With DFT-HSE06, we obtain for Ga2 In1 Si1 (space group Pmmm) (on the lattice of InGa2Al) a theoretical energy gap of 0.00 eV.